Calculated properties

HSE06 predicts that KTlGe2H6 in Pm (remark: doubtful: two programs disagree under PBEsol) has a mean distance between the thallium site and the 9 closest atoms of 3.027 Å.